According to PET-MAD-S 1.6 (machine-learned potential), BrHg4PTe2 (space group Pmm2) has a shear modulus (Hill average) of 9.18 GPa and a Young's modulus (Hill average) of 25.04 GPa. According to PET-MAD-S 1.6 (machine-learned potential), O3Se3W2 (space group Cmm2) (remark: without LO-TO splitting) has a top optical phonon of 1001 cm⁻¹. According to AM05, As6GaIn5 (space group Cm) (+1.2% equibiaxial strain in (001)) has a volume of 28.2 Å³ per atom. According to PBEsol, CSi5 (space group Imm2) has an energy of formation of 0.12 eV per atom. According to rev-vdW-DF2, molybdenum trioxide (space group Cmcm) (-2.4% equibiaxial strain in (010)) has an energy relative to the unstrained cell of 18.23 meV/atom and a mean in-plane stress, positive in tension of -9.194 GPa. At the WC level, Tl2MgZnH6 (space group Fm-3m) shows a mean electron mass of 0.24 electron masses. According to r2SCAN, AlGa3P4 (space group P-43m) has a mean electron mass of 0.32 electron masses. At the vdW-DF2 level, SnS (space group P63/mmc) shows a bulk modulus of 43 GPa. In experiments on SnS (gamma), the bulk modulus is 86 GPa. At the PBE level, B4Co3Zr (space group P63/m) shows a lattice constant a of 7.264 Å and a lattice constant c of 3.229 Å. According to PET-OMat-S+D3(BJ) (machine-learned potential), Sr2CP2Cl2 (space group C2/m) (-2% biaxial strain in the (001) plane) (remark: without LO-TO splitting) has a top optical phonon of 1311 cm⁻¹. According to HSE06, double perovskite cesium silver antimony chloride (space group Fm-3m) has a calculated band gap of 2.31 eV. At the r²SCAN+D3(BJ) level, AuGaSSe (space group Cm) (+0.5% equibiaxial strain in (001)) (remark: doubtful) shows a density of states within about 0.2 eV of the Fermi level of 0.090 states/eV per atom. According to SevenNet-0 (machine-learned potential), Ba2ZrTiO6 (space group Fm-3m) (started as Fm-3m) has a volume of 14.2 Å³ per atom. According to LDA, O8PbSi3 (space group C2) has a calculated band gap of 1.93 eV. At the PBE level, CoSb3Ti5 (space group P63/mcm) shows a volume of 17.6 Å³ per atom. According to BKS (force field), orthorhombic tridymite (silica) (space group C2221) has a lowest optical phonon at the zone centre (negative if imaginary) of 38.46 cm⁻¹.